Computed values

Crystal & Case & Functional & Remark & E_vac − E_VBM [eV] \\
\hline
GeSnSe₄ & two-dimensional crystal, +0.8% in-plane biaxial strain & DFT-LDA & - & 6.12 \\
SnYSbTe4 & sheet, on the lattice of SnBiSbTe4 & DFT (PBE) & doubtful & 5.86 \\
AuHO₂ & two-dimensional crystal, uniaxially strained by -1.5% along a shortest lattice vector & DFT (PBEsol) & doubtful & 6.46 \\
Sb2Ge3O9 & sheet, +1.5% uniaxial strain in its plane, at right angles to a shortest lattice vector, other dimensions held & LAK & - & 6.67 \\
AlS & two-dimensional crystal & SCAN & - & 6.35 \\
PbO & two-dimensional crystal, +1.5% in-plane biaxial strain & DFT-LDA & - & 5.01 \\
Ga6Te3SeS2 & sheet & DFT (PBE) & doubtful & 5.34 \\
InGaS₂ & two-dimensional crystal & HSE06 hybrid DFT & doubtful & 7.09 \\
GeCrTe₃ & two-dimensional crystal & DFT (PBEsol) & - & 4.86 \\
SnGeS₄ & two-dimensional crystal, same cell size and shape as SnGeSe₄ & DFT (PBE) & - & 6.85 \\
AlCl3 & sheet & r²SCANh & - & 8.84 \\
W₂MoS₆ & two-dimensional crystal, uniaxial strain εyy = +2.4%, y in-plane and ⊥ shortest lattice vector & DFT (PBEsol) & - & 5.84 \\
WTe₂ & two-dimensional crystal, uniaxially strained by -3% along a shortest lattice vector & DFT (PBE) & - & 4.64 \\
InGaSe₃ & two-dimensional crystal, uniaxial strain εyy = -2%, y in-plane and ⊥ shortest lattice vector & DFT-LDA & doubtful & 6.30 \\
Ge₂NCl & two-dimensional crystal & SCAN & - & 4.82 \\
GaSe & two-dimensional crystal & DFT-LDA & - & 6.04 \\